First-principles data

Calculations on P$_{2}$SeO$_{7}$ [Pa$\bar{3}$, #205] with r²SCAN shifted to the HSE06 gap yield a refractive index in the long-wavelength limit of 1.87, a high-frequency dielectric constant of 3.48, a refractive index at a wavelength of 589 nm of 1.91, an Abbe number of 24, a direct absorption edge (α = 1 μm⁻¹) of 4.92 eV and a calculated offset of the absorption onset above the band gap of 0.00 eV.
Calculations on NaSc2UO6 [R3] with r²SCAN+U shifted to the HSE06 gap yield a refractive index in the long-wavelength limit of 1.99, a high-frequency dielectric constant of 3.98, a refractive index at a wavelength of 589 nm of 2.04, an optical anisotropy Δn in the long-wavelength limit of 0.036, a refractive-index anisotropy at 589 nm of 0.038 and an Abbe number of 31.